At the RPA@r2SCAN level, wurtzite cadmium(II) selenide (space group P63mc) shows a heat of formation of -0.73 eV atom⁻¹. Measurements on it find a formation enthalpy of -32.6 kcal/mol, or -0.707 eV/atom (300 K).
At the DFT (PBEsol) level, SnFe4Co8Si3 (space group Pm-3m) shows a total magnetic moment per atom of 1.28 μB/atom.
According to MS-B86bl, fcc elemental iron has a total magnetic moment per atom of 2.71 μB/atom. In experiments on Fe (fcc, Fm-3m), the saturation moment per atom is 2.5 μB (film, metastable fcc, epitaxial, high-spin, lattice constant 3.65 A).
At the r2SCAN meta-GGA level, Ag2SiS3 (space group Cc) shows a theoretical band gap E_g of 1.82 eV.
According to r2SCAN meta-GGA, elemental silicon-III (+2.4% axial strain in the [001] direction) has an elastic strain energy of 5.844 meV atom⁻¹ and a longitudinal stress in uniaxial tension (+) or compression (−) of 4.293 GPa.
At the HSE06+D3(BJ) level, C3Cl3N3 (space group C2/c) shows a theoretical band gap E_g of 5.30 eV.
At the r2SCAN meta-GGA level, ZnCd3Mg2O6 (space group P2/m) shows an electron band mass of 0.21 m0.
At the DFT-LDA level, Sn6Ru5Co (space group C2/m) (-1.2% biaxial strain parallel to (001)) (remark: doubtful) shows a total magnetic moment per atom of 0.11 μB/atom.